RPBE//rev-vdW-DF2 run on reaction MoO2(acac)2(g) + 3/4 Al(CH3)3(g) → Mo(s) + 3/4 Al(acac)(CH3)2(g) + 1/2 CH2CCHCCH(g) + 9/2 HCHO(g), acac: acetylacetonate (remark: this method missed its lab check, putting depositions too far uphill) finished: ΔE_elec of reaction = 5.99 eV, ΔrG at 200 °C, pi = 1 bar for every gas = 2.50 eV, ΔrG at 300 °C, pi = 1 bar for every gas = 1.86 eV, ΔrG at 400 °C, pi = 1 bar for every gas = 1.23 eV
PBE0-D3(BJ) on r2SCAN+rVV10 geometries run on amorphous GeSe, reaction Ge-Se + H2O → Ge-OH + H-Se of one molecule with one Ge-Se bond, at one 2.37 Å bond picked as typical, with the attacked Ge bonded to 2 Se and 2 Ge, and the leaving Se to 2 Ge at an angle of 107° to the bond (remark: barely checked against measurements; a learned potential made the glass; probably about 0.2 eV too low, to judge by coupled cluster on molecules; the highest of 2 saddles) finished: saddle-point energy (isolated molecule + pristine glass taken as zero) = 1.55 eV
r2SCAN meta-GGA run on amorphous In-Ga-Zn oxide (In:Ga:Zn = 2:1:3), O atom (bonded to 1 In, 1 Ga and 2 Zn; 3.69 Å from the defect) at an O vacancy holding two H (charge +2; as one H on metal and a hydroxyl; the missing O was bonded to 4 In; nearest metals In at 2.2 Å, In at 2.2 Å, In at 2.5 Å, Zn at 3.0 Å and In at 3.1 Å) (remark: such values missed their lab check; a learned potential made the glass; includes a lasting rearrangement of the glass) finished: ¹⁷O quadrupolar coupling constant C_Q = 1.39 MHz, asymmetry ηQ of the quadrupole coupling tensor = 0.57
RPBE//rev-vdW-DF2 run on reaction Ti(N(CH3)2)2Cl2* + H* → Ti(N(CH3)2)Cl2* + HN(CH3)2* on Al-terminated Al3Ti(110) precovered with 17.1 H per nm², 1.4 nm² of surface per periodic cell (remark: the surface itself rearranges; the layer rearranges into a higher form than its reference, and a lower one may exist; the search may have missed a lower arrangement of the layer) finished: difference in gas-referenced transition-state energy between the covered and clean surfaces (covered − clean) = 1.43 eV
r2SCAN-D4//ωB97X-D3(BJ) run on intermediate in the gas-phase protonolysis reaction PtF6 + CH3OH → Pt(CH3O)F5 + HF, triplet, whose only reacting bonds are the old Pt-F and the new H-F (remark: not checked against measurements; strong spin-orbit coupling is left out) finished: enthalpy at 298 K with respect to the infinitely separated reactants = -13.8 kJ mol⁻¹
rev-vdW-DF2 run on nitrogen adatom on a single layer of GaSe in vacuum, with no substrate (remark: the same atoms are lower as another defect; such values missed their lab check) finished: E(+/0) - E_VBM = -0.20 eV, donor ionization energy (+/0) = 2.06 eV, ε(+1/0) vs. vacuum = -6.22 eV, acceptor ionization energy (0/-) = 1.37 eV, E_CBM - E(0/-) = 0.50 eV, ε(0/-1) vs. vacuum = -4.65 eV
HSE06 on r2SCAN geometries run on amorphous In-Ga-Zn oxide (In:Ga:Zn = 1:4:1), O atom (bonded to 3 Ga; 3.82 Å from the defect) (the lower in coupling of 2 such) at an O vacancy holding two H (charge 0; as two H on metals; the missing O was bonded to 2 Ga and 1 Zn; nearest metals Ga at 1.8 Å, Ga at 2.4 Å, Zn at 2.6 Å, Ga at 3.0 Å and Ga at 3.6 Å) (remark: such values missed their lab check; a learned potential made the glass; includes a lasting rearrangement of the glass) finished: ¹⁷O quadrupolar coupling constant C_Q = 5.68 MHz
ωB97X-D3(BJ) run on product complex of the gas-phase reaction Mo(N(CH3)2)4 + Si(NH2)4 → Mo(NHSi(NH2)3)(N(CH3)2)3 + HN(CH3)2, singlet; second reactant: a molecular model of an amino group; surface modeled: silicon nitride finished: Mo–N distance (bond broken in the reaction) = 4.00 Å, bond order (Mayer) of the Mo–N bond broken on going from reactants to products = 0.02, H–N distance (bond broken in the reaction) = 3.16 Å, bond order (Mayer) of the H–N bond broken on going from reactants to products = 0.00, Mo–N distance (bond formed in the reaction) = 2.02 Å, MBO(Mo–N) for the bond formed during the reaction = 0.81